Calculated properties

DFT-HSE06 run on C replacing Si near the SiO2/4H-SiC interfaces on both polar faces (model 3), 1.7 Å into the amorphous SiO2 from interface 1, the Si face, (0001), of 4H-SiC against SiO2, at a site bonded to 4 O (remark: one site in one model; shallow levels aren't counted) finished: stable charge across the gap of 4H-SiC = 0.00 e